Computed values

Q: What does r2SCAN+rVV10 give for a Ti atom (bonded to 4 I, and to 3 O of the surface) of intact adsorbed TiI4 on (0001)-oriented α-Al2O3 with its surface hydroxylated to 15.3 bridging OH per nm² (coverage 0.73 per nm²)?
A: The minimum Ti–I bond length is 2.75 Å, the length of the longest titanium–iodine bond is 2.90 Å, the length of the shortest bond from titanium to surface oxygen is 2.14 Å, the longest Ti–O bond length to the surface is 2.23 Å and the vertical distance above the highest heavy atom of the adsorbate-free surface is 1.7 Å.